Computed values

Calculations on ScB2 [Cmmm] with GGA-PBE yield an electronic DOS in a window of about ±0.4 eV centered on the Fermi energy of 0.291 states/eV per atom.

Calculations on a neutral phosphorus antisite on the aluminum site (PAl) (next to 3 N) in Al3N2P [P3m1] (supercell of 24 atoms) with GGA-PBE yield an electronic DOS in a window of about ±0.4 eV centered on the Fermi energy of 0.168 states/eV per atom.

With GGA-PBEsol, we obtain for a neutral Pt vacancy in PtAu [P4/mmm] (32-atom cell) (remark: doubtful) an electronic DOS in a window of about ±0.4 eV centered on the Fermi energy of 0.796 states/eV per atom.

With r²SCAN, we obtain for Nb4AsP3 [Pmm2] an electronic DOS in a window of about ±0.4 eV centered on the Fermi energy of 0.238 states/eV per atom.

Calculations on hydrogen at the oxygen position (HO) (next to 4 Co) in CaCo2O4 [Cmcm] (1/24 substitution) with DFT-LDA yield an electronic DOS in a window of about ±0.4 eV centered on the Fermi energy of 0.620 states/eV per atom.

Calculations on CrNbO4 [I-4m2] with SCAN yield an electronic DOS in a window of about ±0.4 eV centered on the Fermi energy of 0.032 states/eV per atom, a spin polarization around the Fermi energy of 81.90 % and a maximum local spin moment of 2.821 Bohr magnetons.

With revPBE, we obtain for Sn substituting for Si in CoNi3Si8 [Pm-3m] (1 in 16) an electronic DOS in a window of about ±0.4 eV centered on the Fermi energy of 0.234 states/eV per atom.

With rVV10, we obtain for iron at the ruthenium position (FeRu) in ordered RuCl1.5Br1.5 [Amm2] (1/8 substitution) (remark: doubtful) an electronic DOS in a window of about ±0.4 eV centered on the Fermi energy of 0.683 states/eV per atom and a spin polarization around the Fermi energy of 5.36 %.

Calculations on neutral interstitial indium (In_i) in In3SbBi2 [Pmm2] (supercell of 24 atoms) with GGA-PBEsol yield an electronic DOS in a window of about ±0.4 eV centered on the Fermi energy of 0.384 states/eV per atom.

Calculations on vanadium at the molybdenum position (site 1 of 3) in Mo5B6 [Cmmm] (20% V substitution) with GGA-PBEsol yield an electronic DOS in a window of about ±0.4 eV centered on the Fermi energy of 0.411 states/eV per atom.

With GGA-PBEsol, we obtain for nickel at the cobalt position (NiCo) (next to 2 Co, 2 Fe and 8 Pt) in FeCoPt2 [Cmmm] (25% Ni substitution) an electronic DOS in a window of about ±0.4 eV centered on the Fermi energy of 1.012 states/eV per atom, a spin polarization around the Fermi energy of -42.73 %, a total spin moment per cell of 20.97 Bohr magnetons and a maximum local spin moment of 2.986 Bohr magnetons.

With rVV10, we obtain for AgScBr4 [R-3m] (remark: doubtful) an electronic DOS in a window of about ±0.4 eV centered on the Fermi energy of 0.891 states/eV per atom.

Calculations on hafnium at the titanium position (Hf_Ti) (site 2 of 2) in Ti3VSi8 [C222] (1/6 substitution) with r²SCAN yield an electronic DOS in a window of about ±0.4 eV centered on the Fermi energy of 0.280 states/eV per atom.

Calculations on ordered NbWS1.5Se2.5 [P3m1] with PBE+D3(BJ) (remark: doubtful) yield an electronic DOS in a window of about ±0.4 eV centered on the Fermi energy of 0.369 states/eV per atom.

With r²SCAN, we obtain for a neutral carbon vacancy (VC) (site 1 of 3) in Si6C5Ge [Pmm2] (supercell of 48 atoms) an electronic DOS in a window of about ±0.4 eV centered on the Fermi energy of 0.083 states/eV per atom.

Calculations on silicon at the carbon position (SiC) (next to 2 Ta and 4 W) in TaWCN [Pmm2] (25% Si substitution) with GGA-PBE yield an electronic DOS in a window of about ±0.4 eV centered on the Fermi energy of 0.151 states/eV per atom.

Calculations on S substituting for P (9-fold site) in PdCuP [P-62m] (11.1% S) with TPSS yield an electronic DOS in a window of about ±0.4 eV centered on the Fermi energy of 0.416 states/eV per atom.

With GGA-PBE, we obtain for stumpflite (PtSb) an electronic DOS in a window of about ±0.4 eV centered on the Fermi energy of 0.490 states/eV per atom.

Calculations on a neutral zirconium vacancy (VZr) in C49 ZrSi2 (supercell of 54 atoms) with r²SCAN yield an electronic DOS in a window of about ±0.4 eV centered on the Fermi energy of 0.202 states/eV per atom.

With PBE+D3(BJ), we obtain for a neutral sulfur vacancy (VS) (site 1 of 4) in NbSSe [P3m1] (supercell of 36 atoms) (remark: doubtful) an electronic DOS in a window of about ±0.4 eV centered on the Fermi energy of 0.676 states/eV per atom.

Calculations on ordered W0.5Mo0.5 [Amm2] with r²SCAN yield an electronic DOS in a window of about ±0.4 eV centered on the Fermi energy of 0.504 states/eV per atom.

Calculations on HfTa3O8 [Pmmm] with GGA-PBE yield an electronic DOS in a window of about ±0.4 eV centered on the Fermi energy of 0.386 states/eV per atom.

With r²SCAN, we obtain for RuPd2NiGe2 [P-4m2] (remark: doubtful) an electronic DOS in a window of about ±0.4 eV centered on the Fermi energy of 0.709 states/eV per atom.

With r²SCAN, we obtain for δ1-MoN an electronic DOS in a window of about ±0.4 eV centered on the Fermi energy of 0.548 states/eV per atom.